| Formula | Space group | Method | Result |
|---|---|---|---|
| CH5NaO6P2 | P21/c | r2SCAN+rVV10 | average Bader volume of Na 8.1 Å3; average Bader volume of H 3.1 Å3; average Bader volume of C 12.9 Å3; average Bader volume of P 3.4 Å3; average Bader volume of O 17.3 Å3 |
| Fe3Mn | Pm-3n | r2SCAN | average Bader volume of Mn 11.9 Å3; average Bader volume of Fe 12.3 Å3 |
| CoB2S4O16 | P21/c | r2SCAN+U | average Bader volume of Co 9.2 Å3; average Bader volume of B 1.1 Å3; average Bader volume of S 3.5 Å3; average Bader volume of O 15.1 Å3 |
| Nb3SrBa4O12 | Im-3m | r2SCAN | average Bader volume of Ba 23.0 Å3; average Bader volume of Sr 13.9 Å3; average Bader volume of Nb 9.4 Å3; average Bader volume of O 13.8 Å3 |
| SnCaBa | P-62m | r2SCAN | average Bader volume of Ba 32.8 Å3; average Bader volume of Ca 18.7 Å3; average Bader volume of Sn 63.4 Å3 |
| IrK4O6 | R-3c | r2SCAN | average Bader volume of K 19.6 Å3; average Bader volume of Ir 9.6 Å3; average Bader volume of O 16.1 Å3 |
| FeCuI4 | I-4 | r2SCAN+U+rVV10 | average Bader volume of Cu 16.2 Å3; average Bader volume of Fe 14.4 Å3; average Bader volume of I 44.8 Å3 |
| BaZn2Se2O6Cl2 | R-3m | r2SCAN | average Bader volume of Ba 25.9 Å3; average Bader volume of Zn 10.5 Å3; average Bader volume of Se 14.8 Å3; average Bader volume of Cl 26.5 Å3; average Bader volume of O 14.5 Å3 |
| MnAg2GeS4 | I-42m | r2SCAN | average Bader volume of Ag 22.0 Å3; average Bader volume of Mn 14.5 Å3; average Bader volume of Ge 13.2 Å3; average Bader volume of S 26.3 Å3 |
| In6TiZr5 | Immm | r2SCAN | average Bader volume of Zr 18.3 Å3; average Bader volume of Ti 14.7 Å3; average Bader volume of In 25.3 Å3 |
| Ti2Hf2C3 | C2/m | r2SCAN | average Bader volume of Hf 13.8 Å3; average Bader volume of Ti 10.7 Å3; average Bader volume of C 14.0 Å3 |
| NpScNa2Te4 | P2/m | r2SCAN+rVV10 | average Bader volume of Na 10.1 Å3; average Bader volume of Sc 12.3 Å3; average Bader volume of Np 23.2 Å3; average Bader volume of Te 47.3 Å3 |